Computed values

[r2SCAN] cobalt disilicide (CoSi2) in Fm-3m, ruthenium impurity atoms dissolved, rich limits from the elemental reference phases or the onset of spontaneous vacancy formation, neglecting secondary compound phases (remark: not checked against measurements): Co-rich equilibrium activation enthalpy of interstitial diffusion, with its most stable site as the zero of energy = 2.60 eV, Si-rich equilibrium activation enthalpy of interstitial diffusion, with its most stable site as the zero of energy = 2.71 eV
[RPBE on r²SCAN geometries] niobium subnitride (Nb2N) in P-31m, aluminum impurity atoms dissolved, rich limits from the elemental reference phases or the onset of spontaneous vacancy formation, neglecting secondary compound phases (remark: not checked against measurements): Nb-rich equilibrium activation enthalpy of interstitial diffusion, with its most stable site as the zero of energy = 5.35 eV, N-rich equilibrium activation enthalpy of interstitial diffusion, with its most stable site as the zero of energy = 6.57 eV
[PBEsol on r²SCAN geometries] TiSi2 in Fddd, dissolved In, rich limits set by the pure elements or spontaneous vacancies, ignoring other compounds (remark: not checked against measurements): Ti-rich equilibrium activation enthalpy of interstitial diffusion, with its most stable site as the zero of energy = 4.66 eV, Si-rich equilibrium activation enthalpy of interstitial diffusion, with its most stable site as the zero of energy = 3.65 eV
[r2SCAN] elemental tantalum (Ta) in Im-3m, cobalt impurity atoms dissolved (remark: this method missed its lab check): activation energy for interstitial diffusion at equilibrium, referenced to the most stable site = 2.50 eV
[optB86b-vdW on r²SCAN geometries] tantalum(IV) carbide (TaC) in Fm-3m, manganese impurity atoms dissolved, rich limits from the elemental reference phases or the onset of spontaneous vacancy formation, neglecting secondary compound phases (remark: not checked against measurements): Ta-rich equilibrium activation enthalpy of interstitial diffusion, with its most stable site as the zero of energy = 5.91 eV, C-rich equilibrium activation enthalpy of interstitial diffusion, with its most stable site as the zero of energy = 6.50 eV
[r2SCAN] tungsten silicide (WSi2) in I4/mmm, molybdenum impurity atoms dissolved, rich limits from the elemental reference phases or the onset of spontaneous vacancy formation, neglecting secondary compound phases (remark: not checked against measurements; may not be converged with the cell's size; this route is in doubt): W-rich equilibrium activation enthalpy of interstitial diffusion, with its most stable site as the zero of energy = 10.19 eV, Si-rich equilibrium activation enthalpy of interstitial diffusion, with its most stable site as the zero of energy = 11.13 eV
[r2SCAN] tantalum(III) nitride (TaN) in P-6m2, silver impurity atoms dissolved, rich limits from the elemental reference phases or the onset of spontaneous vacancy formation, neglecting secondary compound phases (remark: not checked against measurements; a lower, disordered structure isn't counted; this route is in doubt): Ta-rich equilibrium activation enthalpy of interstitial diffusion, with its most stable site as the zero of energy = 11.03 eV, N-rich equilibrium activation enthalpy of interstitial diffusion, with its most stable site as the zero of energy = 13.68 eV
[RPBE on r²SCAN geometries] Ta2N in P-31m, dissolved Ni, rich limits set by the pure elements or spontaneous vacancies, ignoring other compounds (remark: not checked against measurements): Ta-rich equilibrium activation enthalpy of interstitial diffusion, with its most stable site as the zero of energy = 3.20 eV, N-rich equilibrium activation enthalpy of interstitial diffusion, with its most stable site as the zero of energy = 4.38 eV